Calculated properties

## amorphous Ta2O5 with 4.7 OH per nm², reaction SiMe3(NMe2) → SiC5H15N(H)* (in which the surface's O-H bond parts, with what it took from the surface in brackets; SiMe3(NMe2) = (dimethylamino)trimethylsilane), 1.27 nm² cell
rev-vdW-DF2//r²SCAN+rVV10 results
remark: not checked against measurements; one patch of a glass that a learned potential made; the slab has a lower form
reaction energy (from the separated reactants to the adsorbed products): -1.32 eV

## gaseous CoF(NH2), name: amidofluorocobalt
binary-encounter-Bethe (BEB) theory on Hartree-Fock orbitals with an ωB97M-V threshold results
remark: not checked against measurements; Hartree-Fock's electronic state may differ from DFT's
electron-impact ionization rate coefficient (Maxwellian electrons, kT = 2 eV): 1.2e-16 m³/s
electron-impact ionization rate coefficient (Maxwellian electrons, kT = 3 eV): 9.6e-16 m³/s
electron-impact ionization rate coefficient (Maxwellian electrons, kT = 5 eV): 6.4e-15 m³/s
electron-impact ionization rate coefficient (Maxwellian electrons, kT = 10 eV): 3.6e-14 m³/s

## alpha-quartz SiO₂ (space group P3₂21), Zn dopant on a Si site, net spin 1 μB at charge +1 and 0 μB at charge 0, in a metastable form at charge +1
HISS results
remark: it has rearranged away from the named sites; the same atoms are lower as another defect; such values missed their lab check
vertical emission energy if radiative (electron capture at charge +1): 5.61 eV
vertical photoionization energy (hole release from charge +1): 3.36 eV

## TiAl (space group P4/mmm), C trapped at a vacancy of Ti, C next to 2 Al and 3 Ti
r2SCAN results
remark: run without spin, though r2SCAN would give the crystal moments
Bader charge of C: -2.42 e
Bader volume of C: 17.1 Å³

## one silver atom on an unsupported 1T-HfSe₂ monolayer with two selenium vacancies, one on each side, at the closest possible distance
HSE06+rVV10 on r²SCAN+rVV10 geometries results
remark: not checked against measurements; the empty opening is metastable; leaving the opening costs more
barrier to pass through the sheet from where it lands: 1.07 eV

## amorphous InGaZnO4 (cooled at 270 K/ps), Ga atom (bonded to 4 O at 1.78 to 1.87 Å), defect-free, quenched sample 7
r2SCAN results
remark: such values missed their lab check; a learned potential made the glass
quadrupole coupling C_Q of ⁷¹Ga: 17.2 MHz
field-gradient asymmetry η: 0.82

## solid C2H10BN (SMILES [BH3-][NH+](C)C), molecular crystal, space group P21/c, 4 formula units per primitive cell
r²SCAN-D4//rev-vdW-DF2 results
remark: the same calculation in rev-vdW-DF2 missed its lab check on differences between like compounds
static sublimation energy (no vibrations): 77.2 kJ/mol
sublimation enthalpy at 298 K: 71.8 kJ/mol
D4 dispersion part of the static sublimation energy: 21.2 kJ/mol

## the reaction CH3CH2CH2CH3* → CH3CH2CH2CH2* + H* on Ru(0001)
harmonic transition-state theory on r²SCAN+rVV10//rev-vdW-DF2 results
remark: the same calculation in rev-vdW-DF2 missed its lab check on barriers
log10 of the forward rate constant in s⁻¹ (200 °C): 7.1
log10 of the forward rate constant in s⁻¹ (300 °C): 8.0
log10 of the forward rate constant in s⁻¹ (400 °C): 8.7
log10 of the backward rate constant in s⁻¹ (300 °C, per site at unit coverages): 4.7
log10 of the reaction probability per collision from the gas (300 °C): -1.6

## alpha-Al2O3 (space group R-3c), Cl on O's site, charge +1, no free-carrier scattering, 1e20 defects/cm³, averaged over directions
HSE06 (partly with r²SCAN force constants) + T-matrix and Boltzmann transport results
remark: the same calculation in r2SCAN missed its lab check on dopants that give free carriers; the defect's scattering is probably a little low
reduction of the lattice thermal conductivity at 300 K: 14 %
added thermal resistivity at 300 K: 4.3 m K/kW

## Heusler MgNi₂Sn
TASK results
remark: not checked against measurements
ballistic conductance per area (across the (001) plane): 0.897 ×10¹⁵ S/m²
ballistic conductance per area (across the (110) plane): 0.909 ×10¹⁵ S/m²
ballistic conductance per area (across the (111) plane): 0.929 ×10¹⁵ S/m²
ballistic conductance per area (mean over all planes): 0.910 ×10¹⁵ S/m²

## the product complex of the gas-phase ligand exchange In(CH3)3 + Al(C2H5)3 → In(C2H5)(CH3)2 + Al(C2H5)2(CH3), singlet
ωB97M-V//ωB97X-D3(BJ) results
remark: not checked against measurements
enthalpy at 298 K relative to the separated reactants: -66.5 kJ/mol

## otherwise H-terminated Ge(110), band of the umbrella of GeH3 bonded to Ge (one mode per cell) at the reacting site before the step GeH3* → GeH* + H2(g) (at two bonded surface atoms (Ge-GeH3 and Ge-H)), 1.4 nm² cell
PBEsol results
remark: not checked against measurements
infrared intensity (per cell, field normal to the surface): 71 km/mol

## the aqueous cleavage of the Si-N bond of SiF3-NHSiH3 (a cluster model of silicon nitride) by HF2⁻ with NH4⁺, 3 further explicit waters, etchant at 1 mol/L, its parts already together, associative path
ωB97M-V/SMD//B3LYP-D4 results
remark: this method missed its lab check; the vibrations don't confirm a saddle
Gibbs energy of the first transition state relative to the separated reactants (Si-F forms, 25 °C): 29.9 kJ/mol

## bare Pt(111), one impact of a neutral 14.3 eV Xe atom, incident at 45° from the normal, on a line that passes 1.72 Å from Pt at the top and 1.99 Å from Pt at the top, slab at 0 K, depths below the host's highest atom, negative above it
r²SCAN molecular dynamics results
remark: one trajectory, not a mean
gain in potential energy (at 80.5 fs): 3.75 eV
gain in potential energy (at 90.9 fs): 3.24 eV
gain in potential energy (at 127.8 fs): 3.67 eV
gain in potential energy (at 164.5 fs): 2.93 eV
gain in potential energy (at 218 fs): 3.11 eV
gain in potential energy (at 253.7 fs): 3.06 eV

## an O vacancy in amorphous In-Ga-Zn oxide (In:Ga:Zn = 1:3:6), 154-atom sample no. 5
HSE06 (relaxed in HSE06) results
remark: a learned potential made the glass; not checked against measurements; the RPA puts such levels lower in energy
transition level below conduction band (+2/0, between each charge's most stable site): 0.05 eV

## VH⁺ + O + 2e⁻ channel in electron ionization of gaseous V(O)H
B2GP-PLYP-D3(BJ)//ωB97X-D3(BJ) results
remark: not checked against measurements
thermochemical threshold energy at 0 K: 13.44 eV

## a-InZnO (In:Zn = 1:2), Zn atom (bonded to 4 O; 3.14 Å from the defect) at interstitial H (charge -1; as a hydroxyl; nearest metals Zn at 2.5 Å, Zn at 2.5 Å, Zn at 2.7 Å, In at 2.9 Å and Zn at 3.1 Å)
HSE06 on r²SCAN geometries results
remark: such values missed their lab check; a learned potential made the glass; it may ionize in a larger cell; metals trap two of the electrons, and in HSE06 such forms are almost never as stable as charge +1; includes a lasting rearrangement of the glass
quadrupole coupling C_Q of ⁶⁷Zn: 39.0 MHz

## gaseous Ir(mmp)3, mmp: 1-methoxy-2-methyl-2-propoxo
PBE0-D3(BJ) results
dipole moment: 3.36 D
HOMO energy: -4.49 eV
calculated HOMO-LUMO gap: 4.17 eV
zero-point energy: 1261.9 kJ/mol
standard entropy at 298 K: 715 J/(mol K)
harmonic wavenumber of the strongest infrared band: 982 cm-1

## interstitial Cl in amorphous Ga-Zn oxide (Ga:Zn = 2:1), at a site where it rests at charge -1 as a chloride ion, with Cl bonded to Zn at 2.22 Å, Fermi level at the conduction band minimum, against ½Cl2
r2SCAN results
remark: a learned potential made the glass; not checked against measurements; one site in one model
formation energy (charge -1): -1.26 eV

## P42/nmc-phase HfO₂ with 3.12% O-site vacancies left uncompensated, stress-free, Hf32O62 cell
r²SCAN+rVV10 results
volume per cation site: 32.81 Å³

## the reaction MoCp2Cl2* + O* → MoCpCl2* + cyclo[CH(O)CHCHCHCH]* on Mo(110)
RPBE//rev-vdW-DF2 results
remark: this method puts whole depositions too far uphill
reaction energy (each species adsorbed separately): -1.09 eV

## neutral P atom interacting with a neutral S atom in vacuum, lowest electronic state found, spin-unrestricted
scalar-relativistic PBE0 results
remark: unlike r2SCAN's
net number of unpaired spins (0.5 Å apart): 1

## Si₄O₅N₂ glass, reaction Si-N + H2O → Si-OH + H-N of one molecule with one Si-N bond, at one 1.76 Å bond picked as typical, with the attacked Si bonded to 3 O and 1 N, and the leaving N to 3 Si at angles of 111° and 119° to the bond
r²SCAN+rVV10 results
remark: barely checked against measurements; a learned potential made the glass; probably about 0.2 eV too low, to judge by coupled cluster on molecules; the highest of 2 saddles
transition-state energy (relative to the free gas and the empty glass): 1.44 eV
activation barrier (from the molecule's lowest state beside the bond): 1.83 eV

## (Be, O)-codoped AlN in the layered hexagonal structure (buckling fixed at zero, 4.17% cation and 4.17% anion substitution, respectively), stress-free, one quasi-random Al46Be2N46O2 cell
HSE06 on r²SCAN+rVV10 geometries results
remark: this method missed its lab check
calculated band gap (counting any defect levels): 4.8 eV

## neutral He atom interacting with a neutral W atom in vacuum, lowest electronic state found
scalar-relativistic r²SCAN results
energy of the next electron configuration found above the lowest (1.4 Å apart): 0.34 eV
energy of the next electron configuration found above the lowest (1.5 Å apart): 0.07 eV
energy of the next electron configuration found above the lowest (1.6 Å apart): 0.17 eV
energy of the next electron configuration found above the lowest (1.8 Å apart): 0.55 eV
energy of the next electron configuration found above the lowest (2 Å apart): 0.75 eV
energy of the next electron configuration found above the lowest (2.2 Å apart): 0.81 eV

## bare NiAl (110) substrate, Xe atom (no bond to the surface) of reacted XeF2 (split into Xe (with no bond to the surface) and 2 × F (on Al)), coverage 1.08 per nm²
PBEsol ΔSCF on r²SCAN+rVV10 geometries results
remark: not checked against measurements; other products may be lower; the hole is probably overscreened in this small cell
core-level Xe 3d5/2 binding-energy shift (relative to Xe bonded to 2 F in gaseous XeF2, after adding the adsorbate-free surface's work function): -4.45 eV

## an adlayer of CO on Si/Ti-terminated C54-TiSi2(131) (axes a < b < c), 1.11 nm² cell
rev-vdW-DF2 results
remark: not checked against measurements
mean adsorption energy per adsorbate (negative if bound) (0.9 per nm²): -1.86 eV
mean adsorption energy per adsorbate (negative if bound) (3.6 per nm²): -1.52 eV
mean adsorption energy per adsorbate (negative if bound) (5.4 per nm²): -1.38 eV
mean adsorption energy per adsorbate (negative if bound) (7.2 per nm²): -1.34 eV
mean adsorption energy per adsorbate (negative if bound) (9.0 per nm²): -1.25 eV
mean adsorption energy per adsorbate (negative if bound) (10.9 per nm²): -1.12 eV

## aqueous conversion of [Ru(C4H4O5)(H2O)4]⁺ (octahedral, doublet, ligand bound by 1 alcohol O and 1 carboxyl O, protonated at carboxyl O) to [Ru(C4H4O5)(H2O)3]⁺ (octahedral, doublet, ligand bound by 1 alcohol O and 2 carboxyl O, protonated at carboxyl O), balanced by liquid water; ligand, in any protonation state: L-malate
PBE0-D3(BJ)/SMD//B3LYP-D4 with no outer waters results
remark: not checked against measurements
standard Gibbs energy change at 25 °C: -1.4 kJ/mol

## amorphous In-Zn oxide (In:Zn = 1:5), O atom (bonded to 2 In and 1 Zn; 3.14 Å from the defect) at an O vacancy holding two H (charge +2; as one H on metal and a hydroxyl; the missing O was bonded to 3 In; nearest metals In at 2.1 Å, In at 2.2 Å, In at 2.9 Å, Zn at 3.5 Å and In at 3.6 Å)
r2SCAN results
remark: such values missed their lab check; a learned potential made the glass
quadrupole coupling C_Q of ¹⁷O: 5.29 MHz
field-gradient asymmetry η: 0.17

## gas-phase reaction SiEt3 → SiEt2 + Et
a collision-limit estimate on ωB97M-V//PBE0-D3(BJ) results
remark: not checked against measurements
log10 of an upper bound on the high-pressure rate constant in s⁻¹ (200 °C): -6.5
log10 of an upper bound on the high-pressure rate constant in s⁻¹ (300 °C): -1.9
log10 of an upper bound on the high-pressure rate constant in s⁻¹ (400 °C): 1.3

## monoclinic HfO₂ (space group P2₁/c), Re dopant on a Hf site, net spin 2 μB at charge +1 and 3 μB at charge 0
HSE06 results
mass-weighted displacement ΔQ between the charge states (+1/0): 4.15 amu^½ Å
largest displacement of an atom between the charge states (+1/0): 0.40 Å

## clean Co(0001), reaction MoO2Cl2 → MoO2Cl* + Cl* at a full inhibitor layer of aniline (bound by aniline → C6H6N* + ½ H2; 2.0 per nm²), less one molecule per cell,, 1.47 nm² cell
optB88-vdW//r²SCAN+rVV10 results
remark: not checked against measurements
reaction energy (from the separated reactants to the adsorbed products): -2.74 eV